{"formula": "dissociation of adsorbed H2O into adsorbed OH and H on O-precovered Ir(111) (9.7 O atoms per nm²)", "case": "1.03 nm² of surface per periodic cell", "xc": "harmonic transition-state theory on r2SCAN+rVV10//rev-vdW-DF2", "remark": "the same calculation in rev-vdW-DF2 missed its lab check on clean surfaces' barriers; the layer rearranges into a higher form than its reference, and a lower one may exist; the search may have missed a lower arrangement of the layer", "log10(k_f/s⁻¹) at 200 °C": -0.1, "log10(k_f/s⁻¹) at 300 °C": 2.1, "log10(k_f/s⁻¹) at 400 °C": 3.6, "log10(k_rev/s⁻¹) at 300 °C, per site at unit coverages": 9.6, "log10 of the probability of reaction per impinging gas molecule at 300 °C, provided the layer does not block it": -9.6}
{"formula": "reaction Rh(cod)(Cp)* → Rh(cyclo[CCHCHCHCH])(cod)* + H* on Rh(111) precovered with 5.7 NH per nm²", "case": "1.57 nm² cell, cod: 1,5-cyclooctadiene", "xc": "harmonic transition-state theory on RPBE//rev-vdW-DF2", "remark": "may be too fast, as any rise to the separated fragments isn't counted; the reactant is unbound in this method, so this means little", "log10(k_f/s⁻¹) at 200 °C": -1.4, "log10(k_f/s⁻¹) at 300 °C": 1.0, "log10(k_f/s⁻¹) at 400 °C": 2.8}
{"formula": "the reaction MoO2Br2* → MoO2Br* + Br* on Si-terminated tetragonal MoSi2(112) precovered with 12.1 O per nm²", "case": "1.24 nm² cell", "xc": "harmonic transition-state theory on optB88-vdW//rev-vdW-DF2", "remark": "the same calculation in rev-vdW-DF2 missed its lab check on clean surfaces' barriers; the surface itself rearranges; the layer rearranges into a higher form than its reference, and a lower one may exist; it may split as it lands; the layer has a lower arrangement that the search missed; may include a further rebuilding of the surface", "log10(k_f/s⁻¹) at 200 °C": -12.7, "log10(k_f/s⁻¹) at 300 °C": -8.7, "log10(k_f/s⁻¹) at 400 °C": -5.9}
{"formula": "the reaction CH3NH2* → CH3NH* + H* on Al/Ir-terminated IrAl(110)", "xc": "harmonic transition-state theory on optB88-vdW//rev-vdW-DF2", "remark": "the same calculation in rev-vdW-DF2 missed its lab check on barriers", "log10(k_f/s⁻¹) at 200 °C": 5.3, "log10(k_f/s⁻¹) at 300 °C": 6.7, "log10(k_f/s⁻¹) at 400 °C": 7.7, "log10(k_rev/s⁻¹) at 300 °C, per site at unit coverages": 4.0, "log10 of the reaction probability per incident gas molecule at 300 °C": -1.2}
{"formula": "reaction H2* + F* → HF* + H* on Mo(110)", "xc": "harmonic transition-state theory on rev-vdW-DF2", "remark": "this method missed its lab check on barriers; probably too high; only an estimate, as no saddle converged", "log10 of the forward rate constant in site⁻¹ s⁻¹ at 200 °C and unit coverages": 5.8, "log10 of the forward rate constant in site⁻¹ s⁻¹ at 300 °C and unit coverages": 7.3, "log10 of the forward rate constant in site⁻¹ s⁻¹ at 400 °C and unit coverages": 8.3, "log10(k_rev/s⁻¹) at 300 °C, per site at unit coverages": 12.8}
{"formula": "SiH2OH* fragmentation step giving SiH2* + OH* on an Ru(0001) slab", "xc": "harmonic transition-state theory on r2SCAN+rVV10//rev-vdW-DF2", "remark": "the same calculation in rev-vdW-DF2 missed its lab check on barriers; a bond is so stretched that an adsorbate may be little more than its pieces; the barrier may be far too high, as the path may not begin at the reactant's lowest pose", "log10(k_f/s⁻¹) at 200 °C": -0.6, "log10(k_f/s⁻¹) at 300 °C": 1.6, "log10(k_f/s⁻¹) at 400 °C": 3.1}
{"formula": "reaction TiCl4* + Al* → TiCl3* + AlCl* on Al-terminated Al3Ti(110)", "xc": "harmonic transition-state theory on rev-vdW-DF2", "remark": "this method missed its lab check on barriers", "log10 of the forward rate constant in site⁻¹ s⁻¹ at 200 °C and unit coverages": 5.3, "log10 of the forward rate constant in site⁻¹ s⁻¹ at 300 °C and unit coverages": 6.7, "log10 of the forward rate constant in site⁻¹ s⁻¹ at 400 °C and unit coverages": 7.7, "log10(k_rev/s⁻¹) at 300 °C, per site at unit coverages": 6.6}
{"formula": "*Co(PF3)3 → *Co(PF3)2 + *PF3 on the Si-terminated (111) facet of CoSi2", "xc": "harmonic transition-state theory on r2SCAN+rVV10//rev-vdW-DF2", "remark": "the same calculation in rev-vdW-DF2 missed its lab check on barriers; no saddle, as the path falls straight to the products", "log10(k_f/s⁻¹) at 200 °C": 13.0, "log10(k_f/s⁻¹) at 300 °C": 13.1, "log10(k_f/s⁻¹) at 400 °C": 13.1, "log10(k_rev/s⁻¹) at 300 °C, per site at unit coverages": -0.1}